HSE06 ΔSCF on r2SCAN+rVV10 geometries run on hydroxylated (-111) facet of m-HfO2 bearing 2.3 terminal and 2.3 bridging OH groups plus 2.3 adsorbed H2O per nm², C atom (bonded to 3 H and C) of intact adsorbed EtSH, coverage 0.76 per nm² (remark: its lab check passed, but had no case like this) finished: C 1s binding energy (referenced to the vacuum level of the adsorbate-free surface, calibrated to one measured line) = 290.15 eV